{"compound": "WSiC2", "space_group": "No. 156", "method": "PET-MAD-S 1.6 (machine-learned potential)", "incompressibility [GPa]": 236}